Relaxed structures from a DFT study of a free-standing 0.71 nm thick (0001) film of WC (P-6m2); 5 atomic layers, both faces W-terminated, with 6.8 Cl atoms/nm² adsorbed in an ordered layer on the top face

They can include metastable forms, forms that only their symmetry keeps from distorting, and reference structures, such as a clean host or a free molecule. Many lattices were held, and may come from another functional.

A film (4 C, 1 Cl and 6 W atoms), relaxed in PBEsol:
11
Lattice="4.3746 2.5257 0 -1.4582 2.5256 0 0 0 20.7" pbc="T T F"
W 0.004 0.078 7.594
W 1.463 2.604 7.599
C 1.459 0.919 8.947
C 2.921 3.446 8.94
W 0.006 0.079 10.366
W 1.463 2.604 10.37
C 1.459 0.918 11.814
C 2.928 3.451 11.801
W -0.028 0.06 13.145
W 1.508 2.63 13.159
Cl 1.455 0.916 14.919

A film (4 C, 1 Cl and 6 W atoms), relaxed in r2SCAN:
11
Lattice="4.3746 2.5257 0 -1.4582 2.5256 0 0 0 20.7" pbc="T T F"
W 0.005 0.079 7.573
W 1.464 2.605 7.577
C 1.462 0.92 8.938
C 2.922 3.447 8.93
W 0.007 0.08 10.36
W 1.463 2.605 10.365
C 1.457 0.917 11.824
C 2.925 3.448 11.803
W 1.512 2.633 13.171
W 4.341 2.582 13.153
Cl 1.453 0.915 14.96

A film (4 C, 1 Cl and 6 W atoms), relaxed in PBEsol:
11
Lattice="4.3746 2.5257 0 -1.4582 2.5256 0 0 0 20.7" pbc="T T F"
W 1.411 2.525 7.567
W 4.33 2.526 7.565
C 1.412 0.842 8.909
C 2.872 3.368 8.911
W 1.412 2.525 10.346
W 4.329 2.526 10.342
C 1.404 0.837 11.754
C 2.871 3.368 11.776
W 1.412 2.525 13.137
W 4.335 2.529 13.122
Cl 2.938 1.723 15.006

A film (4 C, 1 Cl and 6 W atoms), relaxed in r2SCAN:
11
Lattice="4.3746 2.5257 0 -1.4582 2.5256 0 0 0 20.7" pbc="T T F"
W 1.41 2.524 7.544
W 4.329 2.526 7.542
C 1.41 0.84 8.896
C 2.87 3.367 8.9
W 1.41 2.524 10.341
W 4.328 2.525 10.339
C 1.406 0.838 11.754
C 2.873 3.369 11.783
W 1.401 2.519 13.144
W 4.336 2.53 13.136
Cl 2.953 1.731 15.057
